Simulation summary

When ordered Ba0.5Ca0.5Te in R3m, rhombohedral is calculated with GGA-PBEsol, the heat of formation is -1.7 eV per atom. We ran GGA-PBEsol on CdBeSeTe in P3m1, trigonal and found that its heat of formation is -0.4 eV per atom. When OsRuSb4 in P2/m, monoclinic is calculated with OFR2, the heat of formation is -0.2 eV per atom. When ordered EuS0.25Te0.75 in C2/m, monoclinic is calculated with r²SCAN, the heat of formation is -2.1 eV per atom. We ran PET-OMat-S (machine-learned potential) on Ba2Cu3P in Pmm2, orthorhombic and found that its heat of formation is -0.3 eV per atom. We ran MS1 on TiMo2Cu in F-43m, cubic and found that its heat of formation is 0.1 eV per atom. We ran WC on HfTiNbZn in P4mm, tetragonal and found that its heat of formation is -0.1 eV per atom. When CuInGe2O6 in R3, rhombohedral is calculated with SCAN+rVV10 (remark: doubtful: it includes the strain energy of another functional's geometry), the heat of formation is -1.5 eV per atom. When monoclinic lanthanum niobate is calculated with SevenNet-0 (machine-learned potential) (remark: doubtful), the heat of formation is -3.1 eV per atom. When SrPb2O2F2 in C2/m, monoclinic is calculated with rVV10, the heat of formation is -2.3 eV per atom. We ran r²SCAN+D3(BJ)-ATM on BaMgS2O8 in R-3, rhombohedral (remark: doubtful: it includes the strain energy of another functional's geometry) and found that its heat of formation is -2.3 eV per atom. We ran HSE on NbPt2Cu in P4/mmm, tetragonal and found that its heat of formation is -0.4 eV per atom. When Ge3Si6C in Cm, monoclinic is calculated with PET-MAD-S 1.6 (machine-learned potential), the heat of formation is 0.2 eV per atom. We ran DFT-LDA on Nb2ZrC3 in Immm, orthorhombic (remark: doubtful: it includes the strain energy of another functional's geometry) and found that its heat of formation is -0.7 eV per atom. When Sc2SSe2 in R-3m is calculated with PET-OMAD-S+D3(BJ) (machine-learned potential), the heat of formation is -1.8 eV per atom. We ran GGA-PBEsol on eta-Ti3N2 and found that its heat of formation is -1.7 eV per atom.